Calculated properties

| crystal | symmetry | case | functional | remark | result |
|---|---|---|---|---|---|
| TiSi<sub>2</sub> | Fddd | structure type C54, axis convention c > a > b | r2SCAN | - | Bader charge of Ti (on the site beside 10 Si) 1.21 e; Bader charge of Si (on the site beside 5 Si and 5 Ti) -0.61 e |
| bare TiN(100) | - | surface Ti atom (bonded to 5 N, and to Cl of the adsorbate; level with the adsorbate-free surface's top heavy atom; one of 4 alike) beside intact adsorbed TaCl5, coverage 0.86 per nm² | r2SCAN on r2SCAN+rVV10 geometries | - | initial-state Bader charge of Ti (no core hole) 1.82 e; QTAIM charge of Ti in the presence of the core hole, including the hole's charge 1.45 e |
| TiN(001)/monoclinic HfO<sub>2</sub>(010)/TiN(001) capacitor | - | Ti atom (bonded to 1 O at 2.05 Å and 5 N at 2.07 to 2.23 Å; in the electrode's outer plane) in a stack | r2SCAN | one small model of the interface; the stack has a lower, rebuilt form | ground-state atoms-in-molecules (AIM) charge on Ti 1.97 e |